DFT results

We ran HISS on trigonal BaIrSrZn6 (space group P3m1) and found that its average DOS within approximately ±0.2 eV of the Fermi level is 0.414 states/eV per atom. When orthorhombic CuZn5 (space group Cmmm) (on the lattice of AgZn5) is calculated with AM05, the average DOS within approximately ±0.2 eV of the Fermi level is 0.322 states/eV per atom. We ran r2SCAN meta-GGA on Ti3Ru5Al2 (space group P4/mmm) (on the lattice of Ti3Co5Al2) (remark: doubtful) and found that its average DOS within approximately ±0.2 eV of the Fermi level is 0.376 states/eV per atom. We ran WC on cubic CoMoTi2 (space group Fm-3m) and found that its average DOS within approximately ±0.2 eV of the Fermi level is 0.994 states/eV per atom and its mean carrier speed at the Fermi energy is 3.069 10⁵ m/s.